Computed values

Compound  Symmetry  Case  Theory  Result
(100) LiRbCl2 surface  P4/nmm  9.4 Å thick film  hybrid DFT (HSE06)  mean distance to the nearest neighbour 2.575 Å; distance between the film's outermost nuclei 7.550 Å; shortest distance between two atoms 2.277 Å
Li2MgIn  Fm-3m  (110) surface, 11.7 Å film  DFT (r2SCAN)  mean distance to the nearest neighbour 2.852 Å; distance between the film's outermost nuclei 10.11 Å; shortest distance between two atoms 2.798 Å
manganese thiogallate  R3m  sheet, 1 layer thick  rev-vdW-DF2  mean distance to the nearest neighbour 2.317 Å; height between the outermost atoms 9.197 Å; lattice constant a 3.666 Å
(11-20) AlIn3As2Sb2 surface  P3m1  4.4 Å thick film  DFT (r2SCAN)  mean distance to the nearest neighbour 2.594 Å; distance between the film's outermost nuclei 3.147 Å; shortest distance between two atoms 2.403 Å
(11-20) AlRuLa2O6 surface  R-3  8.3 Å thick film  DFT (r2SCAN)  mean distance to the nearest neighbour 1.981 Å; distance between the film's outermost nuclei 7.720 Å; shortest distance between two atoms 1.793 Å
(100) Zr3Se surface  I-4  11.0 Å thick film  DFT (r2SCAN)  mean distance to the nearest neighbour 2.761 Å; distance between the film's outermost nuclei 10.29 Å; shortest distance between two atoms 2.661 Å
(10-11) Co3Fe4 surface  R-3m  10.1 Å thick film  DFT (r2SCAN)  mean distance to the nearest neighbour 2.374 Å; distance between the film's outermost nuclei 9.354 Å; shortest distance between two atoms 2.282 Å
(010) ZnHgS2 surface  Pna2_1  4.0 Å thick film  hybrid DFT (HSE06)  mean distance to the nearest neighbour 2.311 Å; distance between the film's outermost nuclei 2.506 Å; shortest distance between two atoms 2.259 Å
(10-10) Al3RhCa2 surface  P6_3/mmc  4.8 Å thick film  DFT (r2SCAN)  mean distance to the nearest neighbour 2.785 Å; distance between the film's outermost nuclei 3.444 Å; shortest distance between two atoms 2.593 Å
(110) PdCoLaSb2 surface  P4/nmm  9.0 Å thick film  DFT (r2SCAN)  mean distance to the nearest neighbour 2.653 Å; distance between the film's outermost nuclei 7.344 Å; shortest distance between two atoms 2.448 Å
(110) ZnPd4Sc5 surface  P4/mmm  6.9 Å thick film  DFT (r2SCAN)  mean distance to the nearest neighbour 2.766 Å; distance between the film's outermost nuclei 4.728 Å; shortest distance between two atoms 2.671 Å
(010) Sn3AgNi3 surface  Cm  8.2 Å thick film  DFT (r2SCAN)  mean distance to the nearest neighbour 2.525 Å; distance between the film's outermost nuclei 6.333 Å; shortest distance between two atoms 2.407 Å
Pt2Ta  -  (001) film, about 10 Å thick, with palladium in place of the outermost platinum  DFT (PBEsol)  mean distance to the nearest neighbour 2.659 Å; height between the outermost atoms 6.940 Å; distance from a replaced site to the nearest atom of the rest of the film 2.701 Å
(100) NiCoZr4 surface  I422  9.5 Å thick film  DFT (r2SCAN)  mean distance to the nearest neighbour 2.547 Å; distance between the film's outermost nuclei 8.325 Å; shortest distance between two atoms 2.435 Å
(0001) rhodium surface  R-3m  4.4 Å thick film  DFT (r2SCAN)  mean distance to the nearest neighbour 2.621 Å; distance between the film's outermost nuclei 2.111 Å; shortest distance between two atoms 2.621 Å
NbWS2Se2  C2/m  sheet, 2 layers  r2SCAN+D3(BJ)  mean distance to the nearest neighbour 2.457 Å; height between the outermost atoms 9.748 Å; mean spacing of the layers 6.379 Å